## hexagonal B₄N₃P (P-6m2)
PBE+D3(BJ) results
hole effective mass (harmonic mean over directions): 0.072 m0
G_VRH: 63.73 GPa
Hill Young's modulus EH: 159.2 GPa
elastic stiffness constant C11: 614.4 GPa
elastic stiffness constant C12: 209.0 GPa

## orthorhombic Cs₂CdSnBr₅Cl (Amm2)
DFT-PBEsol results
hole effective mass (harmonic mean over directions): 0.218 m0

## orthorhombic Ga₂AlPAs₂ (Imm2)
PBEsol+D3 results
hole effective mass (harmonic mean over directions): 0.149 m0

## monoclinic BaMgF₂Br₂ (Cm), at the lattice parameters of BaMgF₂Cl₂
DFT-r2SCAN results
remark: doubtful
hole effective mass (harmonic mean over directions): 1.132 m0

## cubic LiBaLaTeO₆ (F-43m), at p = 4 GPa
mBJ results
remark: doubtful
hole effective mass (harmonic mean over directions): 1.553 m0

## orthorhombic ordered Zr₀.₂₅Ti₀.₇₅O₂ (C222), uniaxial strain ε = +1.5% along [010]
PBEsol+U results
remark: doubtful
hole effective mass (harmonic mean over directions): 2.884 m0

## MgGeN2 (P3m1), -0.8% biaxial strain in the (0001) plane
DFT-PBEsol results
remark: doubtful: the gap is so narrow that the bands may be inverted
hole effective mass (harmonic mean over directions): 0.405 m0

## monoclinic Rb₂GeSe₃ (C2/m), uniaxial strain ε = -2.4% along [001]
DFT-PBE results
hole effective mass (harmonic mean over directions): 1.437 m0

## hexagonal Y₂InGaO₆ (P-6m2), (0001) in-plane biaxial strain of +3%
DFT-PBEsol results
hole effective mass (harmonic mean over directions): 1.045 m0
strain energy: 14.38 meV per atom
average in-plane normal stress (+ tensile, − compressive): 5.611 GPa

## trigonal WMo₃Se₂Te₆ (P3m1)
DFT-PBE results
hole effective mass (harmonic mean over directions): 0.697 m0

## tetragonal TeI₂ (P4₂/mnm)
rev-vdW-DF2 results
hole effective mass (harmonic mean over directions): 0.475 m0

## orthorhombic PbZrO₃ (Amm2), uniaxial strain ε = -1% along [010]
DFT-PBEsol results
hole effective mass (harmonic mean over directions): 0.582 m0

## tetragonal ScPbSe₂I (I-4m2)
DFT-PBEsol results
hole effective mass (harmonic mean over directions): 2.277 m0

## tetragonal Sr₂TiSnO₆ (I4/m)
DFT-r2SCAN results
remark: doubtful
hole effective mass (harmonic mean over directions): 1.718 m0

## orthorhombic ordered Sc₀.₈In₀.₂N (Immm)
DFT-r2SCAN results
hole effective mass (harmonic mean over directions): 0.487 m0
G_VRH: 146.2 GPa
Hill Young's modulus EH: 355.1 GPa
ν_VRH: 0.214
longitudinal sound velocity vl (polycrystalline): 8.789 km/s

## monoclinic GaScO₃ (Cm), at the lattice parameters of GaAlO₃
DFT-PBEsol results
hole effective mass (harmonic mean over directions): 1.855 m0

## monoclinic Li₂AsPS₆ (Cm), (100) in-plane biaxial strain of +2%
GLLB-SC results
remark: doubtful
hole effective mass (harmonic mean over directions): 1.323 m0

## trigonal SnSi₅C₆ (P3m1), uniaxial strain ε = +3% along [11-20]
DFT-PBE results
hole effective mass (harmonic mean over directions): 0.616 m0

## trigonal Al₂S₂Se (P-3m1)
RPBE results
hole effective mass (harmonic mean over directions): 0.661 m0

## orthorhombic Y₃In₅N₈ (Cmm2)
DFT (LDA) results
remark: doubtful
hole effective mass (harmonic mean over directions): 0.519 m0

## CuI, sheet
LDA (VWN) results
remark: doubtful
hole effective mass (harmonic mean over directions): 0.742 m0

## AlInGa4P4As2 (Cm), +2% biaxial strain in the (100) plane
DFT-r2SCAN results
hole effective mass (harmonic mean over directions): 0.219 m0

## rhombohedral Sr₂BN₂Cl (R-3m)
DFT-PBE results
remark: doubtful
hole effective mass (harmonic mean over directions): 3.663 m0

## SiO2 (Pna21), +2.25% shear strain between [100] and [010]
optB88-vdW results
remark: doubtful
hole effective mass (harmonic mean over directions): 2.352 m0